{"formula": "monolayer In2S3 in the α-In2Se3 structure", "case": "at +4% biaxial strain, uniform polarization reversal at fixed lattice, starting with the fourfold metal below and sixfold above, s is the path length over all atoms", "xc": "r2SCAN+rVV10", "remark": "not checked against measurements", "energy relative to the start at s = 2.11 Å [meV per 5-atom cell]": 82.5, "energy relative to the start at s = 2.4 Å [meV per 5-atom cell]": 83.4}